| crystal | case | theory | remark | C_Q (e²qQ/h) of ¹⁷O [MHz] |
|---|---|---|---|---|
| amorphous InGaZnO4 of low density (5.53 g/cm³) | O atom (bonded to 1 In, 1 Ga and 1 Zn at 1.82 to 2.08 Å), defect-free, quenched sample 7 | HSE06 on r2SCAN geometries | such values missed their lab check; a learned potential made the glass; the sign means little, as η is near 1 | -4.63 |